DFT results

Crystal, Space group, Case, Theory, Remark, Result
BaAuGe2, Cmcm, "(001) slab, 4.5 Å thick film", PBEsol, -, workfunction 3.22 eV
MoPt2Ag, P4/mmm, "V_Ag^{×}, 32-atom simulation cell", r2SCAN, -, mean radial displacement of the defect's first coordination shell (positive outward) -0.046 Å; max. displacement of host atoms 0.141 Å
Li3MnO4, Pmn21, "F_O (site 1 of 3), 12.5% F substitution", r2SCAN+rVV10, -, total spin moment m_s of the cell 5 Bohr magnetons; largest on-site spin moment 2.428 Bohr magnetons
Sc6ZnIn, P4/mmm, "B_i^{×}, 32-atom simulation cell", GAM, "doubtful: the cell, or its vacuum, may be too small for this result", density of states within about 0.4 eV of the Fermi energy 1.217 states/eV per atom
ordered In2.5Ga0.5S4, I-4, "Ga_i^{×}, 28-atom simulation cell", PBEsol, -, max. displacement of host atoms 1.636 Å
V4Cr5, I4/mmm, "(110) slab, 6.1 Å thick film", LDA, -, density of states within about 0.2 eV of the Fermi energy 1.304 states/eV per atom
ZnVO3, Pnma, "(001) surface, 10.1 Å film", AM05, -, magnetization M 0.20 μB/atom
CsCl-type CoSi, Pm-3m, -, HSE06, -, density of states within about 0.4 eV of the Fermi energy 0.103 states/eV per atom; DOS spin polarization near E_F 45.61 %; largest on-site spin moment 1.078 Bohr magnetons